Calculated properties

amorphous 5:1:3 indium-gallium-zinc oxide, Zn atom (bonded to 4 O; 3.13 Å from the defect) at interstitial H (charge -1; as a hydroxyl; nearest metals Zn at 2.4 Å, Zn at 2.5 Å, In at 2.7 Å, In at 3.0 Å and Zn at 3.1 Å)
functional: DFT-r2SCAN
remark: such values missed their lab check; a learned potential made the glass; it may ionize in a larger cell; metals trap two of the electrons, and in HSE06 such forms are almost never as stable as charge +1
quadrupole coupling C_Q of ⁶⁷Zn: 19.8 MHz
field-gradient asymmetry η: 0.67

amorphous gallium zinc oxide with an atomic Ga:Zn ratio of 1:1, Zn atom (neighbours O at 1.95, 1.99, 2.11 and 2.26 Å; nearest metal Ga at 3.04 Å; 3.37 Å from the defect) at an O vacancy (charge +2; the missing O was bonded to 2 Ga and 2 Zn; nearest metals Ga at 1.8 Å, Ga at 2.0 Å, Zn at 2.1 Å, Zn at 2.6 Å and Zn at 3.4 Å)
functional: LAK on r²SCAN geometries
remark: such values missed their lab check; a learned potential made the glass; the sign means little, as η is near 1
quadrupole coupling C_Q of ⁶⁷Zn: -29.5 MHz
field-gradient asymmetry η: 0.97

amorphous gallium zinc oxide with an atomic Ga:Zn ratio of 1:2, Zn atom (bonded to 4 O at 1.88 to 2.12 Å), quenched structure 3, no defects
functional: LAK on r²SCAN geometries
remark: such values missed their lab check; a learned potential made the glass
quadrupole coupling C_Q of ⁶⁷Zn: 30.0 MHz

amorphous indium zinc oxide with an atomic In:Zn ratio of 1:5, Zn atom (bonded to 4 O; 2.44 Å from the defect) at an O vacancy holding two H (charge 0; as two H on metals; the missing O was bonded to 4 Zn; nearest metals Zn at 1.9 Å, Zn at 1.9 Å, Zn at 2.3 Å, Zn at 2.4 Å and Zn at 3.1 Å)
functional: LAK on r²SCAN geometries
remark: such values missed their lab check; a learned potential made the glass
quadrupole coupling C_Q of ⁶⁷Zn: 27.1 MHz

amorphous indium zinc oxide with an atomic In:Zn ratio of 2:1, Zn atom (with a share of the trapped electrons; neighbours O at 1.96, 1.99 and 2.08 Å; nearest metal In at 2.82 Å; 4.08 Å from the defect) at interstitial H (charge -1; as a hydroxyl; nearest metals Zn at 2.5 Å, In at 2.5 Å, Zn at 2.5 Å, In at 2.9 Å and Zn at 3.1 Å)
functional: DFT-r2SCAN
remark: such values missed their lab check; a learned potential made the glass; it may ionize in a larger cell; metals trap two of the electrons, and in HSE06 such forms are almost never as stable as charge +1
quadrupole coupling C_Q of ⁶⁷Zn: -20.5 MHz
field-gradient asymmetry η: 0.38

amorphous indium zinc oxide with an atomic In:Zn ratio of 1:1, Zn atom (bonded to 4 O; 3.58 Å from the defect) at an O vacancy (charge +2; the missing O was bonded to 1 In and 2 Zn; nearest metals Zn at 2.0 Å, In at 2.1 Å, Zn at 2.4 Å, Zn at 3.4 Å and Zn at 3.4 Å)
functional: DFT-r2SCAN
remark: such values missed their lab check; a learned potential made the glass; includes a lasting rearrangement of the glass
quadrupole coupling C_Q of ⁶⁷Zn: 22.2 MHz
field-gradient asymmetry η: 0.53

amorphous gallium zinc oxide with an atomic Ga:Zn ratio of 2:1, Zn atom (bonded to 4 O; 3.46 Å from the defect) at interstitial H (charge -1; as H on metal; nearest metals Ga at 1.6 Å, Zn at 2.1 Å, Zn at 2.8 Å, Ga at 2.9 Å and Zn at 3.5 Å)
functional: HSE06 on r²SCAN geometries
remark: such values missed their lab check; a learned potential made the glass; usually not the lowest form at this charge; includes a lasting rearrangement of the glass
quadrupole coupling C_Q of ⁶⁷Zn: -25.3 MHz

amorphous indium zinc oxide with an atomic In:Zn ratio of 1:3, Zn atom (bonded to 4 O; 3.21 Å from the defect) at an O vacancy holding one H (charge -1; as H on metal; the missing O was bonded to 2 In and 1 Zn; nearest metals Zn at 1.9 Å, In at 2.1 Å, In at 2.2 Å, Zn at 2.6 Å and Zn at 2.9 Å)
functional: DFT-r2SCAN
remark: such values missed their lab check; a learned potential made the glass; it may ionize in a larger cell; metals trap two of the electrons, and in HSE06 such forms are almost never as stable as charge +1
quadrupole coupling C_Q of ⁶⁷Zn: -14.3 MHz
field-gradient asymmetry η: 0.47